DFT results

r2SCAN run on monoclinic NaBa₂Cu₃S₅ [C2/m], neutral copper vacancy, copper chemical potential at its upper limit finished: E_form = 0.14 eV